DFT results

Calculations on stannite-type copper zinc germanium sulfide with PBE0 yield a computed widest band gap in the vicinity of the Fermi level of 2.344 eV and a computed E_gap (HOMO-LUMO) of 2.344 eV. Measurements on it find a band gap of 2.25 eV (stannite, 300 K, direct).
Calculations on a freestanding sheet of CoSeBr [C2/m] (4-layer stack) with LDA yield an ionization energy of 5.15 eV.
With r²SCAN+SOC, we obtain for ZnPtSr [P-62m] a formation enthalpy of -0.67 eV/atom.
With r²SCAN, we obtain for neutral antisite Cu on the Se sublattice in CuKCs₄O₂Se [P4/mmm] (36-atom supercell) (remark: doubtful) a total spin magnetic moment of the cell of 0.500 μB and a largest local magnetic moment (spin contribution) of 0.058 μB.
Calculations on Ag2HfCl6 [P-31m] with rVV10 yield an elastic stiffness c33 of 26.73 GPa, an elastic stiffness c44 of 2.68 GPa and a νH of 0.374.
Calculations on Ni substituting for Ga in α-Ga2O3 [R-3c] (1 in 28) with r²SCAN yield a lattice parameter a of 4.985 Å, a lattice constant c of 13.44 Å, an average distance from the impurity site to the 6 nearest atoms of 2.008 Å and a relative variation of the volume per atom of -0.012 %.
Calculations on a neutral Cu-site vacancy (next to 4 Ag and 8 Cu) in Cu₆AgIr [P4/mmm] (32-atom host supercell, chemical potentials taken from the elemental phases) with r²SCAN yield a defect formation enthalpy ΔHf of 0.78 eV.
Calculations on Al₂Zn₂Au₅ [C2/m] with GAM (remark: doubtful: it includes the strain energy of another functional's geometry) yield a formation enthalpy of -0.07 eV/atom.
With r²SCAN, we obtain for a BaI₄(1 0 0) slab [P-1] (11.5 Å thick film) an E_vac − E_CBM of 4.51 eV.
With BLYP, we obtain for Rh₂CoS₄ [Fd-3m] a N(E) within ~0.4 eV of EF of 0.624 states/eV per atom.
With r²SCAN+D3(BJ)-ATM, we obtain for neutral antisite Ge on the Te sublattice in a sheet of germanium telluride (GeTe) (32-site supercell, μ_Te at the Te-rich limit) a defect formation enthalpy ΔHf of 1.40 eV.
Calculations on substitutional Ir on the Co site in Bi₂CoHf₄ [C2/c] (1 out of 4) with r²SCAN+rVV10 yield a N(E) within ~0.4 eV of EF of 0.656 states/eV per atom.
Calculations on neutral antisite Zr on the Sn sublattice (site 1 of 2) in Sn₂TaZrS₈ [P2/m] (24-atom host supercell, chemical potentials taken from the elemental phases) with SevenNet-l3i5 (machine-learned potential) (remark: doubtful: it includes the strain energy of another functional's geometry) yield a defect formation enthalpy ΔHf of -3.35 eV.
With LDA, we obtain for NbV2S6 [P-31m] (remark: doubtful: it includes the strain energy of another functional's geometry) a formation enthalpy of -1.05 eV/atom.
With DD-r²SCANH, we obtain for Pb substituting for In (site 2 of 2) in TlInBr3 [R3] (1 in 6) (remark: doubtful) a total spin magnetic moment of the cell of 0.500 μB and a largest local magnetic moment (spin contribution) of 0.179 μB.
Calculations on Mo₁₁Ti [Cmmm] with MACE-MPA-0 (machine-learned potential) (remark: without LO-TO splitting) yield a highest optical phonon frequency at Γ of 275 1/cm.
With HSE, we obtain for a GaAuAg₂F₆(0 1 0) slab [C2/m] (8.5 Å thick film) an E_vac − E_CBM of 4.29 eV.
With GGA-PBEsol, we obtain for a neutral Sb interstitial in In5GaP4Sb2 [Cm] (36-atom cell) a computed E_gap (HOMO-LUMO) of 0.000 eV.
Calculations on an InCuAu₃(1 0 0) slab [Pmmn] (8.3 Å thick film) with MS-B86bl yield a workfunction of 4.43 eV.
Calculations on the (001) surface of MgPd2 [Pnma] (12.2 Å film) with HSE yield a computed band-gap energy of 0.00 eV.
Calculations on BaSrSH2 [C2/m] with PET-MAD-S 1.6 (machine-learned potential) yield a cell volume per atom of 23.2 Å3/atom.
With r²SCAN, we obtain for neutral Ni at an interstitial site in Ru₂CaBa₃O₉ [P6₃/mmc] (30-atom supercell) (remark: not the ground state) a total spin magnetic moment of the cell of 6 μB and a largest local magnetic moment (spin contribution) of 1.280 μB.
Calculations on substitutional Hg on the Al site (site 2 of 2) in Al₃GaN₄ [P-4m2] (1 out of 24) with r²SCAN yield a lattice parameter a of 3.138 Å, a lattice constant c of 8.795 Å, an average distance from the impurity site to the 4 nearest atoms of 2.193 Å and a relative variation of the volume per atom of 1.533 %.
Calculations on a MoTa₂(1 0 0) slab [C2/m] (16.0 Å thick film) with HSE yield a N(E) within ~0.2 eV of EF of 0.780 states/eV per atom.
With LDA, we obtain for GaAlGe₂S₆ [P312] (remark: doubtful: it includes the strain energy of another functional's geometry) an E_mix (ref. AlGeS₃ and GaGeS₃, both P-31m) of 0.292 meV/atom.
With r²SCAN, we obtain for an Al₆RhGe₂(10-10) slab [P-62m] (5.8 Å thick film) a N(E) within ~0.2 eV of EF of 0.349 states/eV per atom.
With r²SCAN, we obtain for the (110) surface of MgScAu2 [Fm-3m] (11.7 Å film) a surface energy of 1.14 J/m².
Calculations on substitutional Ru on the Ir site in Ir₂TaTi₅ [P-4m2] (1 out of 8) with GGA-PBEsol yield a substitution energy of 1.23 eV.
Calculations on VMn₂B₄ [P1] with GGA-PBEsol yield a total magnetic moment per atom of 0.31 μ_B/atom.
Calculations on substitutional Au on the Pt site (site 1 of 2) in Cu₃Pt₄ [R3] (1 out of 16) with WC yield a N(E) within ~0.4 eV of EF of 0.790 states/eV per atom.
With AM05, we obtain for substitutional Cr on the Ag site in delafossite silver aluminate [R-3m] (14.3% Cr-doped) a total spin magnetic moment of the cell of 5 μB and a largest local magnetic moment (spin contribution) of 4.083 μB.
With GGA-PBEsol, we obtain for substitutional As on the Ge site in β-molybdenum digermanide (1 out of 18) a N(E) within ~0.4 eV of EF of 0.264 states/eV per atom.